Simulation summary

DFT-r2SCAN predicts that CdIn2GeN4 in Pmn21 has a rigidity modulus of 64 GPa and a Young's modulus E of 169 GPa. r2SCAN+rVV10 predicts that Cs2WSe4 in Pnma has a rigidity modulus of 9 GPa and a Young's modulus E of 22 GPa. r2SCAN+rVV10 gives Sr2Pt2In in C2/c a rigidity modulus of 31 GPa and a Young's modulus E of 80 GPa. r2SCAN+rVV10 gives ScRhSi2 in Pnma a rigidity modulus of 97 GPa and a Young's modulus E of 240 GPa. DFT-r2SCAN gives NbFeSb in F-43m a rigidity modulus of 89 GPa and a Young's modulus E of 229 GPa. DFT-PBEsol gives Sc3Se2S in Immm a rigidity modulus of 48 GPa and a Young's modulus E of 124 GPa. r2SCAN+U+rVV10 gives Zr5Sn5O14 in P1 a rigidity modulus of 42 GPa and a Young's modulus E of 109 GPa. r2SCAN+rVV10 predicts that Ba3Sn2 in P43212 has a rigidity modulus of 17 GPa and a Young's modulus E of 43 GPa. DFT-r2SCAN gives anti-CdI2-type Ti2O in P-3m1 a rigidity modulus of 121 GPa and a Young's modulus E of 301 GPa. DFT-r2SCAN predicts that LuAgSb2 in P4/nmm has a rigidity modulus of 30 GPa and a Young's modulus E of 79 GPa. DFT-r2SCAN predicts that Sc3MgPt2 in Pmc21 has a rigidity modulus of 21 GPa and a Young's modulus E of 59 GPa. DFT-r2SCAN gives ReP4 in P-1 a rigidity modulus of 118 GPa and a Young's modulus E of 287 GPa.